- WPd2In in P4/mmm: r2SCAN meta-GGA ΔHf -0.10 eV atom⁻¹
- HgCd2ZnTe4 in I-4: DFT (PBEsol) C13 37.00 GPa, C33 56.37 GPa, C44 22.46 GPa, VRH Poisson's ratio 0.335, longitudinal acoustic velocity (polycrystalline average) 3.192 km s⁻¹, speed of sound (shear waves, polycrystal) 1.589 km s⁻¹
- Li2BaSnO4 in I-42m: DFT (PBEsol) lowest Γ-point phonon frequency excluding acoustic modes (imaginary reported as negative) 131.8 1/cm, relative permittivity εr (electronic contribution, averaged over directions) 3.805, direction-averaged n(0) 1.951, birefringence (ne − no) 0.043
- Ta5Pd2 in I4/mmm, +1.6% (001) biaxial strain: MACE-MPA-0 (machine-learned potential) lowest Γ-point phonon frequency excluding acoustic modes (imaginary reported as negative) 57.62 1/cm
- TiVAs in P4/nmm: PBEsol+DMFT maximum PM-phase persistent d-shell moment 0.264 μ_B, maximum instantaneous local moment of a d shell 1.954 μ_B, quasiparticle mass renormalization 1.341
- SrZnPt2Sn in I-4m2: optB88-vdW volume 21.9 Å3/atom
- NbCuB in P-62m: DFT (PBEsol) (remark: without LO-TO splitting) top zone-centre optical mode 540 1/cm
- Mg3Hg3Se5Te in P3m1: DFT (PBEsol) bulk elastic modulus 47 GPa